At the HSE06 level, PbSi3C6 in Cm (at 10 GPa) shows a calculated band gap of 0.00 eV.

According to WC, tetragonal Hf2AuCu in P4/mmm, No. 123 has a volume of 17.8 Å³/atom.

According to LDA, tetragonal ordered Cs0.5Rb1.5Te in P-4m2, No. 115 has a hole mass (harmonic mean over directions) of 1.979 m_e.

According to HSE06+D3, monoclinic gold monosulfide in C2/m, No. 12 (ε_biax = -1.5% in the (100) plane) has a lattice constant a of 8.560 Å, a lattice constant b of 3.448 Å, a lattice constant c of 6.212 Å, a density of 8.497 g/cm³, a mean distance to the nearest neighbour of 2.305 Å and a shortest distance from Au to its first shell of neighbours of 2.292 Å.

According to optB88-vdW, Cu2In in Cmcm has a formation energy of 0.07 eV/atom. In the lab, Cu2In (η, P63/mmc) shows a formation enthalpy of -24 kJ/mol.

At the r2SCAN level, tetragonal ordered Sr0.5Ca0.5S3 in P-4, No. 81 shows a lattice constant a of 6.676 Å, a lattice constant c of 3.867 Å, a density of 3.083 g/cm³ and a mean distance to the nearest neighbour of 2.319 Å.

At the AFQMC level, trigonal TeAsF in P3m1, No. 156 shows a cohesive energy of 2.870 eV/atom.

At the PBEsol level, Mg4NbBiN6 in Cm shows a bulk modulus of 116 GPa.

According to SevenNet-l3i5 (machine-learned potential), AgNiTe2 in R-3m has a volume of 22.5 Å³/atom.

At the PBEsol level, rhombohedral ordered Sc0.2Ga0.4Al0.4N in R3m, No. 160 (ε_biax = +1% in the (0001) plane) shows an energy relative to the unstrained cell of 2.829 meV/atom and a mean in-plane stress, positive in tension of 3.858 GPa.

At the SCAN level, PtCoNi2Si2 in P4mm shows a calculated band gap of 0.00 eV.

According to r2SCAN, orthorhombic NaInH4 in Cmcm, No. 63 has a formation energy of -0.03 eV/atom.

At the PBEsol level, orthorhombic KCu2NbS4 in Ama2, No. 40 shows a volume of 22.7 Å³/atom.

At the PBEsol level, monoclinic Ba2InSn3 in Cm, No. 8 shows a formation energy of -0.60 eV/atom.

According to r2SCAN, trigonal ordered Ti1.5Hf0.5AlC in P3m1, No. 156 has a lowest optical phonon at the zone centre (negative if imaginary) of 82.07 cm⁻¹.

According to PBEsol+SOC, tetragonal RhNi2Ag3 in P4/mmm, No. 123 (fixed RhNi2Zn3 cell) has a density of states within about 0.2 eV of the Fermi level of 1.279 states/eV per atom, a largest spin moment on one atom of 0.488 μB and a largest orbital moment on one atom, in size of 0.056 μB.

According to WC, inverse perovskite La3InO has a formation energy of -1.48 eV/atom.

At the r²SCAN+D3(BJ) level, trigonal TaWTi2S8 in P3m1, No. 156 shows a formation energy of -1.27 eV/atom.

At the vdW-DF3-opt2 level, Hf2AlSi2 in Immm (-1.6% biaxial strain in the (010) plane) shows a density of states within about 0.2 eV of the Fermi level of 0.394 states/eV per atom.

According to r²SCAN+D3(BJ), trigonal CsTiO6Cl in P312, No. 149 has a mean electron effective mass of 0.86 m_e.

According to PET-OMAD-S (machine-learned potential), Ga3AlSb4 in Amm2 (+2.4% uniaxial strain along [001]) has a volume of 28.9 Å³/atom.

According to MACE-MPA-0 (machine-learned potential), tetragonal CaCuRuGe2 in I-4m2, No. 119 has a shear modulus (Hill average) of 37.24 GPa, a Young's modulus (Hill average) of 97.97 GPa, an elastic constant C11 of 130.7 GPa, an elastic constant C12 of 49.80 GPa, an elastic constant C13 of 76.77 GPa and an elastic constant C33 of 133.7 GPa.

According to PBEsol, monoclinic ordered K0.25Na0.25Li0.5BeSb0.25P0.75 in Cm, No. 8 (remark: doubtful: the cell and its end members may not have kept one structure) has an energy of mixing from KNaLi2Be4P4 and KNaLi2Be4Sb4 in the C2/m structure of 32.55 meV/atom.

According to r²SCAN+rVV10, La3Y2LuSb3P3 in Cm has a formation energy of -1.59 eV/atom.